Simulation summary

crystal, symmetry, case, method, result
Hf6Ru7Ga16, Fm-3m, 99Ru Mössbauer spectrum, r2SCAN meta-GGA, site-averaged isomer shift δIS (rel. to Ru metal) -0.37 mm/s
monoclinic Fr4 K1 P4, Cm, -, r2SCAN+rVV10, electron density-of-states effective mass 2.0 m_e; Nc at 300 K 7e+19 per cm³; ΔE to next CB (same spin) 0.31 eV; mh* 1.6 m_e; DOS effective mass m*_DOS (holes) 3.5 m_e; effective density of states in the valence band at 300 K 1.6e+20 per cm³